With GGA-PBEsol, we obtain for the band of the O-H stretch of weakly hydrogen-bonded OH bonded to Si (the higher in wavenumber of 2 such; 2 modes per cell) at the reacting site before the step O-H* + Hf(NEtMe)4 → O-Hf(NEtMe)3* + HNEtMe on α-cristobalite SiO2(101) surface with 4.9 single silanol groups per nm² (in-plane cell area of 1.6 nm²) a mean length of the bonds involved in the stretch of 0.979 angstrom.